{"compound": "beryllium telluride (BeTe)", "space_group": "No. 216", "system": "three-layer twin on (111), upper and lower faces combined", "method": "PBEsol on r2SCAN geometries", "remark": "not checked against measurements", "planar fault energy [mJ/m²]": 10.2}
{"compound": "diffusion of the Si vacancy along the Σ5 (310)[001] symmetric tilt grain boundary in fluorite NiSi2", "method": "r²SCAN", "remark": "not checked against measurements", "migration barrier Em, [001] direction [eV]": 1.06, "migration barrier Em, [1-30] direction [eV]": 0.91, "lowest activation energy for migration along the boundary minus that in the bulk [eV]": -0.48, "migration barrier in the easiest direction minus the bulk's, plus the segregation energy [eV]": -0.13}
{"compound": "am-SiO2 with a surface OH concentration of 4.1 per nm²", "system": "I atom (bonded to Ti; one of 2 alike) of intact adsorbed TiI4, surface coverage 0.69 nm⁻²", "method": "r2SCAN ΔSCF on r2SCAN+rVV10 geometries", "remark": "not checked against measurements; one small patch, and a learned potential made the glass; the surface is metastable, as it has a lower form", "core-level I 3d5/2 binding-energy shift (relative to I bonded to Ti in gaseous titanium tetraiodide) [eV]": -2.01, "initial-state part of the I 3d5/2 shift (relative to I bonded to Ti in gaseous titanium tetraiodide) [eV]": -1.24, "final-state (screening) part of the I 3d5/2 shift (relative to I bonded to Ti in gaseous titanium tetraiodide) [eV]": -0.77}
{"compound": "β-Si3N4(0001) covered with NH2 (6.0 nm⁻²) and NH (6.0 nm⁻²)", "system": "band of the antisymmetric C-H stretch of CH3 bonded to N (the 3rd highest in wavenumber of 3 such; 4 modes per cell) at the reacting site after the step N-H* + HfCp(NMe2)3 → N-Hf(C5H5)(NMe2)2* + HNMe2, computational cell 1.5 nm² in area", "method": "PBEsol", "remark": "such values missed their lab check in r2SCAN+rVV10; the product may have lower forms", "harmonic band position averaged over modes with intensities as weights [cm⁻¹]": 2889}
{"compound": "a shorted capacitor of tetragonal (P4mm) PbTiO3 (001) between Pt(001) electrodes", "system": "17 cation planes thick, ending in TiO2, fcc Pt strained to fit the film, abrupt single-domain model, with Nb in place of all the outermost cations at its top interface, polarized toward the top interface, planes counted from the interface that the polarization points away from", "method": "r2SCAN+rVV10", "remark": "not checked against measurements", "out-of-plane polar off-centering of cations relative to anions in cation plane 13 [Å]": 0.34, "out-of-plane polar off-centering of cations relative to anions in cation plane 14 [Å]": 0.47, "out-of-plane polar off-centering of cations relative to anions in cation plane 15 [Å]": 0.34, "out-of-plane polar off-centering of cations relative to anions in cation plane 16 [Å]": 0.47, "out-of-plane polar off-centering of cations relative to anions in cation plane 17 [Å]": 0.68}
{"compound": "gaseous OsMe2⁺", "system": "cation of: dimethylosmium", "method": "ωB97M-V//ωB97X-D3(BJ)", "spin multiplicity of the lowest electronic state": 4}
{"compound": "wurtzite AlN", "space_group": "P63mc", "system": "Ge on Al's site, charge +1", "method": "PBEsol", "nearest-neighbor Ge–N distance (3 N atoms) [Å]": 1.89, "Ge–N stretching force constant for the 3 nearest N neighbors [eV/Å²]": 12.0, "interatomic distance r(Ge–N) to the 4th closest N atom [Å]": 1.90, "spring constant along the line from germanium to the 4th closest nitrogen atom [eV/Å²]": 11.3}
{"compound": "intrinsic stacking fault on (111) in a random diamond-cubic Si0.333Ge0.667 alloy", "system": "solute atoms not allowed to segregate", "method": "r²SCAN", "remark": "this method missed its lab check", "excess energy of the fault per unit area [mJ/m²]": 66.5}
{"compound": "H/Si(001)-(2×1) with rebonded SB-type steps", "system": "reaction AsH3(g) + H* → AsH2* + H2(g) (exchange with a surface group; the two bonds swap partners) at a surface Si atom that is rebonded to a step, slab model with a 4.73 nm² lateral cell", "method": "transition-state theory on rev-vdW-DF2//r2SCAN+rVV10", "remark": "not checked against measurements; a lower path may exist", "decadic logarithm of the rate per available site in 1/s, from the gas phase over the barrier, at 1 Torr and 400 °C": -9.8, "decadic logarithm of the rate per available site in 1/s, from the gas phase over the barrier, at 1 Torr and 600 °C": -6.8, "decadic logarithm of the rate per available site in 1/s, from the gas phase over the barrier, at 1 Torr and 800 °C": -4.9, "decadic logarithm of the rate per available site in 1/s, from the gas phase over the barrier, at 1 Torr and 1000 °C": -3.5, "lg(k/s⁻¹), adsorbed state → TS, at 400 °C": -2.2}
{"compound": "amorphous Al2O3 with 7.2 F per nm²", "system": "reaction AlBr* + F* + SiBr4(g) → AlBr2* + SiFBr3(g) at a top Al atom (originally bonded to 2 O and 2 F), 1.11 nm² cell", "method": "HSE06-D3(BJ)//r2SCAN+rVV10", "remark": "not checked against measurements; a state may be metastable; one patch of a glass that a learned potential made; the surface is metastable, as it has a lower form", "ΔE_uptake of the ligand [eV]": -0.24}
{"compound": "amorphous In-Ga-Zn oxide (In:Ga:Zn = 1:4:1)", "system": "O atom (neighbours Ga at 1.83 Å (which has 3 O), Ga at 1.86 Å (4 O), Zn at 1.99 Å (4 O); 2.99 Å from the defect) at an O vacancy (charge +1; the missing O was bonded to 3 Ga; nearest metals Ga at 1.8 Å, Ga at 2.4 Å, Ga at 2.8 Å, Ga at 2.9 Å and Ga at 3.1 Å)", "method": "HSE06 on r2SCAN geometries", "remark": "a learned potential made the glass; this form is never the stable one in HSE06", "s-orbital spin population in the atom's PAW sphere [electrons]": 0.006, "α minus β p-electron population in the atom's PAW sphere [electrons]": 0.053}
{"compound": "NO adsorbed on Co(0001)", "method": "RPBE//rev-vdW-DF2", "remark": "the same calculation in rev-vdW-DF2 missed its lab check on binding energies", "harmonic-oscillator adsorption free energy at 10 Pa, 200 °C [eV]": -0.68, "harmonic-oscillator adsorption free energy at 10 Pa, 300 °C [eV]": -0.44, "harmonic-oscillator adsorption free energy at 10 Pa, 400 °C [eV]": -0.19}
{"compound": "gaseous Ru(cyclo[C(CHCH3)CHCHCHCH])(dmpd)", "system": "dmpd: 2,4-dimethylpentadienyl", "method": "ωB97M-V//ωB97X-D3(BJ)", "spin multiplicity M of the ground electronic state": 2}
{"compound": "cleavage of the Si–O bond by aqueous OH⁻ in the Si(OH)3-OSiH3 cluster model of SiO2", "system": "3 extra explicit H2O, [etchant] = 1 M, associative pathway", "method": "DLPNO-CCSD(T)/CBS//B3LYP-D4 plus ωB97M-V/SMD solvation", "remark": "this method missed its lab check", "Gibbs free energy of the reactant complex relative to the separated reactants at 25 °C [kJ mol⁻¹]": -16.3, "Gibbs free energy of the first transition state (Si-O bond formation and H transfer) relative to the separated reactants at 25 °C [kJ mol⁻¹]": 41.6, "ΔG(separated reactants → intermediate adduct) at 25 °C [kJ mol⁻¹]": 6.9, "Gibbs energy of the Si–O cleavage transition state (TS2) at 25 °C measured from the reactants at infinite separation [kJ mol⁻¹]": 30.4, "G_rel of the product complex (25 °C, reference: infinitely separated reactants) [kJ mol⁻¹]": -12.2}
{"compound": "InGaZnO4 (amorphous)", "system": "O atom (bonded to 2 In, 1 Ga and 1 Zn; 3.89 Å from the defect) at interstitial H (charge -1; as H on metal; nearest metals Ga at 1.5 Å, Zn at 2.3 Å, Ga at 2.5 Å, Ga at 2.9 Å and Zn at 3.0 Å)", "method": "r²SCAN", "remark": "not checked against measurements; a learned potential made the glass; the structure isn't a minimum in HSE06; usually not the lowest form at this charge; without the cell's charged background, about 0.2 eV higher per unit of positive charge; with the core hole its sign may differ", "initial-state chemical shift of the O 1s binding energy from its mean in the defect-free film [eV]": 0.48, "O 1s binding energy shift without final-state effects, relative to the same atom in the absence of the defect [eV]": 0.13}
{"compound": "iridium (Ir)", "space_group": "No. 225", "system": "I interstitial (I_{i}), HI and H2 partial pressures of 1 bar each, compound formation neglected", "method": "RPBE on rescaled r2SCAN geometries", "remark": "not checked against measurements; the small cell strains the interstitial, raising its energy", "base-10 logarithm of the solid solubility of iodine at 100 °C in atoms per matrix atom": -172.1, "base-10 logarithm of the solid solubility of iodine at 400 °C in atoms per matrix atom": -98.1, "base-10 logarithm of the solid solubility of iodine at 800 °C in atoms per matrix atom": -63.8}
{"compound": "reaction Ru(C2H5)Cp(CO)2* + O* → Ru(CH3CH)Cp(CO)2* + OH* on Ru(10-15)", "method": "rev-vdW-DF2", "C-H bond length in the transition state (breaking bond) [Å]": 1.56, "H-O bond length in the transition state (forming bond) [Å]": 1.11, "modulus of the imaginary harmonic frequency of the transition structure on a rigid slab [cm⁻¹]": 878, "net Bader charge on the adsorbate in the activated complex [e]": -1.26, "zero-point energy correction to the forward activation energy [eV]": -0.08}
{"compound": "Y substituting for Hf paired with an O vacancy at the 180° domain wall on (110) in polar orthorhombic (Pca2₁) HfO2", "system": "with the tetragonal pattern reversed and the polar layers in register, charge +1, defect at (0, 0, 0) and (0.25, -0.25, 0.25) of the non-polar parent's cell, 3-fold O site, one defect per 73 Å² of wall", "method": "r2SCAN+rVV10", "remark": "not checked against measurements; uncorrected for its images' field, which can attract the wall", "defect binding energy at the domain wall, where positive values favor binding [eV]": 1.075, "absolute domain-to-domain energy difference of the defect [eV]": 0.001}
{"compound": "a-In-Ga-O (cation ratio In:Ga = 2:1)", "system": "Ga atom (with a share of the trapped electrons; neighbours O at 1.84, 1.91 and 1.95 Å; nearest metal In at 2.92 Å; 2.02 Å from the defect) at an O vacancy (charge 0; the missing O was bonded to 1 In and 2 Ga; nearest metals Ga at 2.0 Å, In at 2.1 Å, Ga at 2.3 Å, In at 2.4 Å and In at 3.2 Å)", "method": "r2SCAN ΔSCF", "remark": "not checked against measurements; a learned potential made the glass", "Ga 2p chemical shift in binding energy, referenced to the average of all Ga sites in the defect-free film [eV]": -0.28}
{"compound": "electron-induced dipolar dissociation of gaseous FCO into F⁻ and CO⁺", "method": "ωB97M-V//ωB97X-D3(BJ)", "remark": "not checked against measurements", "thermochemical threshold at 0 K [eV]": 12.35}
{"compound": "reaction WOCl4(g) + 5/2 Si2H6(g) → WSi2(s) + 2 SiCl2(g) + SiO(g) + 15/2 H2(g)", "method": "r2SCAN+rVV10//rev-vdW-DF2", "remark": "this method missed its lab check, putting depositions too far uphill", "reaction energy from total electronic energies [eV]": 1.47, "ΔG_rxn (200 °C, each gas at 1 bar) [eV]": -2.82, "ΔG_rxn (300 °C, each gas at 1 bar) [eV]": -3.63, "ΔG_rxn (400 °C, each gas at 1 bar) [eV]": -4.44}
{"compound": "the gas-phase dissociative electron attachment e⁻ + ZrCl2 → ZrCl + Cl⁻", "method": "ωB97M-V//ωB97X-D3(BJ)", "remark": "not checked against measurements; a ground state's spin is unsure", "thermochemical threshold at 0 K [eV]": 1.77}
{"compound": "the gas-phase dissociative electron attachment e⁻ + C2HF3 → C2F3 + H⁻", "system": "parent molecule: trifluoroethylene", "method": "r2SCAN-D4//ωB97X-D3(BJ)", "remark": "not checked against measurements", "thermochemical threshold at 0 K [eV]": 4.11}
{"compound": "amorphous indium gallium zinc oxide with an atomic ratio of In:Ga:Zn = 3:1:1", "system": "O atom (neighbours In at 2.08 Å (which has 5 O), In at 2.20 Å (5 O), In at 2.26 Å (6 O), Zn at 2.43 Å (5 O); 2.67 Å from the defect) at interstitial H (charge -1; as H on metal; nearest metals In at 1.8 Å, Zn at 1.9 Å, Ga at 2.7 Å, In at 2.9 Å and In at 3.3 Å)", "method": "LAK ΔSCF on r2SCAN geometries", "remark": "not checked against measurements; a learned potential made the glass; usually not the lowest form at this charge; without the cell's charged background, about 0.2 eV higher per unit of positive charge", "O 1s chemical shift in binding energy, referenced to the average of all O sites in the defect-free film [eV]": -0.72}